DFT results

ordered Cs2Te0.5Se2.5 in Cm, monoclinic by PW91 -> hole eff. mass (directional harmonic avg.) 2.160 m₀